Computed values

[mTASK] CoNi2PtSi4 (I4mm), under biaxial strain of -1.2% in the (001) plane: near-Fermi-level density of states (DOS, window half-width ≈ 0.2 eV) = 0.251 states/eV per atom
[MGGAC] AuNb3 (P4/nmm): near-Fermi-level density of states (DOS, window half-width ≈ 0.2 eV) = 0.832 states/eV per atom
[OFR2] Hg2Te3Zn (I4/mmm): near-Fermi-level density of states (DOS, window half-width ≈ 0.2 eV) = 0.507 states/eV per atom
[BLYP] Ba2IrSe6Zn (Fm-3m): near-Fermi-level density of states (DOS, window half-width ≈ 0.2 eV) = 1.480 states/eV per atom
[HSE06] UFe4C4 (I4/m): near-Fermi-level density of states (DOS, window half-width ≈ 0.2 eV) = 0.284 states/eV per atom, spin polarisation near the Fermi level = -21.26 %, largest atomic spin magnetic moment = 2.748 μ_B
[OFR2] ordered PbMg0.5Zn0.5Se2 (Pmmm): near-Fermi-level density of states (DOS, window half-width ≈ 0.2 eV) = 0.154 states/eV per atom
[PBEsol] CuIn2Ni2Pd (P3m1): near-Fermi-level density of states (DOS, window half-width ≈ 0.2 eV) = 0.532 states/eV per atom
[PBEsol] Co2Mg3Y2 (C2/m), under biaxial strain of +4.5% in the (010) plane: near-Fermi-level density of states (DOS, window half-width ≈ 0.2 eV) = 0.820 states/eV per atom, total energy per atom referenced to zero strain = 11.47 meV per atom, mean in-plane stress (negative in compression) = 1.810 GPa